tetragonal MnNi2Cu [#123] by r²SCAN -> Mn 3d orbital occupancy per atom 5.7, barycentre of the filled part of the Mn 3d band referenced to the Fermi energy -2.60 eV, Ni 3d orbital occupancy per atom 8.9, barycentre of the filled part of the Ni 3d band referenced to the Fermi energy -2.06 eV, Cu 3d orbital occupancy per atom 9.8, barycentre of the filled part of the Cu 3d band referenced to the Fermi energy -2.81 eV
orthorhombic SrNbO3 [#74] by r²SCAN -> Nb 4d orbital occupancy per atom 3.0, barycentre of the filled part of the Nb 4d band referenced to the Fermi energy -5.55 eV, O 2p orbital occupancy per atom 5.0, barycentre of the filled part of the O 2p band referenced to the Fermi energy -6.14 eV
C19H13Br2N3O2 [C2/c] by r2SCAN+rVV10 -> C 2p orbital occupancy per atom 2.7, VBM-referenced center of mass of the occupied C 2p partial DOS -5.18 eV, H 1s orbital occupancy per atom 0.7, VBM-referenced center of mass of the occupied H 1s partial DOS -6.33 eV, O 2p orbital occupancy per atom 4.7, VBM-referenced center of mass of the occupied O 2p partial DOS -3.34 eV
triclinic Au2SeCl2 [#2] by r2SCAN+rVV10 -> Au 5d orbital occupancy per atom 9.4, VBM-referenced center of mass of the occupied Au 5d partial DOS -4.00 eV, Se 4p orbital occupancy per atom 4.2, VBM-referenced center of mass of the occupied Se 4p partial DOS -4.35 eV, Cl 3p orbital occupancy per atom 5.4, VBM-referenced center of mass of the occupied Cl 3p partial DOS -3.35 eV
CsBaPuCl6 [P-31c] by r2SCAN+U -> Cs 5p orbital occupancy per atom 6.0, VBM-referenced center of mass of the occupied Cs 5p partial DOS -7.49 eV, Ba 5p orbital occupancy per atom 6.0, VBM-referenced center of mass of the occupied Ba 5p partial DOS -12.11 eV, Pu 6d orbital occupancy per atom 1.8, Pu 5f orbital occupancy per atom 5.2
monoclinic SrNi3Zn9 [#12] by r²SCAN -> Ni 3d orbital occupancy per atom 9.1, barycentre of the filled part of the Ni 3d band referenced to the Fermi energy -1.79 eV, Zn 3d orbital occupancy per atom 10, barycentre of the filled part of the Zn 3d band referenced to the Fermi energy -7.57 eV
tetragonal Sr2NiCu3Sb4 [#115] by r²SCAN -> Ni 3d orbital occupancy per atom 9.0, barycentre of the filled part of the Ni 3d band referenced to the Fermi energy -1.44 eV, Cu 3d orbital occupancy per atom 9.8, barycentre of the filled part of the Cu 3d band referenced to the Fermi energy -3.38 eV, Sb 5s orbital occupancy per atom 1.7, barycentre of the filled part of the Sb 5s band referenced to the Fermi energy -9.75 eV
monoclinic PbIn2NpBr8 [#10] by r2SCAN+U -> Np 6d orbital occupancy per atom 2.2, Np 5f orbital occupancy per atom 3.9, VBM-referenced center of mass of the occupied Np 5f partial DOS -2.27 eV, Br 4p orbital occupancy per atom 5.3, VBM-referenced center of mass of the occupied Br 4p partial DOS -2.61 eV
monoclinic Ta11Nb5 [#6] by r²SCAN -> Ta 5d orbital occupancy per atom 4.0, barycentre of the filled part of the Ta 5d band referenced to the Fermi energy -1.70 eV, Nb 4d orbital occupancy per atom 4.3, barycentre of the filled part of the Nb 4d band referenced to the Fermi energy -1.68 eV
monoclinic Tl3MnHf2Se6 [#12] by r2SCAN+rVV10 -> Se 4p orbital occupancy per atom 4.6, barycentre of the filled part of the Se 4p band referenced to the Fermi energy -3.89 eV
orthorhombic ZrFeSi2 [#64] by r²SCAN -> Zr 4d orbital occupancy per atom 3.3, barycentre of the filled part of the Zr 4d band referenced to the Fermi energy -2.76 eV, Fe 3d orbital occupancy per atom 6.9, barycentre of the filled part of the Fe 3d band referenced to the Fermi energy -2.50 eV, Si 3p orbital occupancy per atom 2.9, barycentre of the filled part of the Si 3p band referenced to the Fermi energy -3.98 eV
CuMnPtO6 [C2/c] by r2SCAN+U -> O 2p orbital occupancy per atom 4.8, barycentre of the filled part of the O 2p band referenced to the Fermi energy -3.55 eV
CrP4O12 [C2/c] by r2SCAN+U -> Cr 3d orbital occupancy per atom 3.9, barycentre of the filled part of the Cr 3d band referenced to the Fermi energy -3.16 eV, P 3p orbital occupancy per atom 1.1, barycentre of the filled part of the P 3p band referenced to the Fermi energy -6.47 eV, O 2p orbital occupancy per atom 4.9, barycentre of the filled part of the O 2p band referenced to the Fermi energy -3.74 eV
orthorhombic Ba2CdThS5 [#36] by r2SCAN+rVV10 -> Ba 5p orbital occupancy per atom 6.0, VBM-referenced center of mass of the occupied Ba 5p partial DOS -11.70 eV, Cd 4d orbital occupancy per atom 10, VBM-referenced center of mass of the occupied Cd 4d partial DOS -7.38 eV, Th 6d orbital occupancy per atom 2.3, Th 5f orbital occupancy per atom 0.7
orthorhombic BaCaCuGe3 [#69] by r²SCAN -> Ge 4p orbital occupancy per atom 3.4, barycentre of the filled part of the Ge 4p band referenced to the Fermi energy -2.77 eV
Sr3Mg7Ag4 [C2/m] by r²SCAN -> Ag 4d orbital occupancy per atom 9.9, barycentre of the filled part of the Ag 4d band referenced to the Fermi energy -5.19 eV